Crystal, Symmetry, Theory, Remark, Density [g/cm^3], measured
Sr3AsN, Imma, r²SCAN+rVV10, -, 4.50, -
hafnium sulfide (HfS3), Cmcm, r²SCAN+rVV10, elastically unstable, 5.47, HfS3 (P21/m): density = 5.7 g/cm³
NdGa intermetallic, Cmcm, r2SCAN, -, 6.74, -
VNi2Zn intermetallic, Fm-3m, r2SCAN, elastically unstable, 8.28, -
Ba2RhPd3Bi4 intermetallic, P-4m2, r²SCAN+rVV10, -, 9.87, -
terbium cobalt boride (Tb2Co7B3), P6/mmm, r2SCAN, -, 9.17, -
Ru2Ge3, P-4c2, r2SCAN, -, 9.14, "Ru2Ge3 (orthorhombic, Pbcn): density = 9.23 g/cm³"
Sr3Ga2HfO8, P-3m1, r2SCAN, -, 5.87, -
CuAu4Zn3 intermetallic, I4/mmm, r2SCAN, -, 14.2, -
SrZnF5, C2/c, r2SCAN, -, 3.72, -
strontium zinc platinum oxide (Sr2ZnPtO6), R-3, r2SCAN, -, 7.12, -
Fe3Rh3Pd2 intermetallic, Immm, r2SCAN, elastically unstable, 10.3, -